Computed values

- orthorhombic Zr$_{2}$MoGe$_{6}$ (space group C222, #21): LDA computed E$_{gap}$ 0.00 eV
- monoclinic Ba$_{2}$BiTaO$_{6}$, Ge on the Ta site (GeTa), 1 in 4: r2SCAN ΔE$_{sub}$ 6.48 eV
- triclinic copper(II) tantalate (space group P$\bar{1}$, #2), (001) surface plane, 17.8 Å film: PBEsol (remark: not the ground state) total magnetic moment per atom 0.11 μ_B/atom
- monoclinic Pt$_{2}$ZnSi (space group P2$_{1}$/m, #11): r2SCAN DOS near E$_{F}$ (about ±0.4 eV) 0.298 states/eV per atom